crystal & symmetry & method & result & experiment \\
\hline
S2Br2 & Aea2 & r2SCAN+rVV10 & density 3.25 g/cm³; formation energy ΔE$_{cp}$ relative to the most competing phases -22 meV/atom; crystal binding energy relative to isolated atoms 2.33 eV per atom & - \\
tetragonal Bi1 La1 Se1 & P4/nmm & DFT (r2SCAN) & density 7.93 g/cm³; formation energy ΔE$_{cp}$ relative to the most competing phases -61 meV/atom; crystal binding energy relative to isolated atoms 4.57 eV per atom; total DOS at the Fermi energy 0.08 per eV per atom & - \\
GaGeTe & R-3m & r2SCAN+rVV10 & density 5.39 g/cm³; formation energy ΔE$_{cp}$ relative to the most competing phases -1 meV/atom; crystal binding energy relative to isolated atoms 3.48 eV per atom & density = 5.46 g/cm³ (rhombohedral, calculated from lattice parameters, X-ray) \\
trigonal ordered Rb$_{0.5}$Li$_{0.5}$Cl & P3$_1$21 & DFT (r2SCAN) & density 2.30 g/cm³; formation energy ΔE$_{cp}$ relative to the most competing phases 10 meV/atom; crystal binding energy relative to isolated atoms 3.38 eV per atom & - \\
HfTe & P-6m2 & rev-vdW-DF2 & density 10.94 g/cm³; formation energy ΔE$_{cp}$ relative to the most competing phases 10 meV/atom; total DOS at the Fermi energy 0.08 per eV per atom & - \\
BaSmCuS3 & Cmcm & hybrid DFT (HSE06) & density 5.17 g/cm³; formation energy ΔE$_{cp}$ relative to the most competing phases -64 meV/atom & - \\
monoclinic La1 Te2 & P2$_1$/c & DFT (r2SCAN) & density 6.69 g/cm³; formation energy ΔE$_{cp}$ relative to the most competing phases -21 meV/atom; crystal binding energy relative to isolated atoms 4.45 eV per atom; total DOS at the Fermi energy 0.05 per eV per atom & La1 Te2 (Fe2As structure, P4/nmm): density = 6.82 g/cm³ \\
tetragonal Be1 Co1 Ni1 Si1 & P4/nmm & DFT (r2SCAN) & density 6.66 g/cm³; formation energy ΔE$_{cp}$ relative to the most competing phases 2 meV/atom; crystal binding energy relative to isolated atoms 4.97 eV per atom; total DOS at the Fermi energy 0.33 per eV per atom & - \\